Simulation summary

r²SCAN predicts that RhIn4 [P4/mmm] has a colour CIELAB (L*) of 80, a colour CIELAB (a*) of 5, a colour CIELAB (b*) of -3 and a colour CIELAB (C*) of 6.
r2SCAN shifted to the HSE06 gap gives triclinic Ag2F8KPt [P-1] a refractive index at long wavelengths of 2.11, an electronic permittivity of 4.46, a refractive index at 589 nm of 1.66, a birefringence at long wavelengths of 0.907, a birefringence at 589 nm of 1.090 and an onset of direct absorption at 1 per μm of 1.36 eV.
r²SCAN gives Mg3Cu8Ga [R3m] a mean Bader charge (Mg) of 1.58 e, a mean Bader charge (Cu) of -0.58 e and a mean Bader charge (Ga) of -0.10 e.
r2SCAN+rVV10 predicts that Ba2RhPdBi4 [Amm2] has a volume of 30.0 Å³/atom.